First-principles data

According to rev-vdW-DF2, As6S2Te7 (C2/m) has an atomic volume of 26.7 Å³/atom. At the r²SCAN level, BaAg2 (P6/mmm) shows a lattice parameter a of 4.868 Å, a unit-cell parameter c of 4.336 Å, a theoretical density of 6.587 g cm⁻³ and a mean NN distance of 3.057 Å.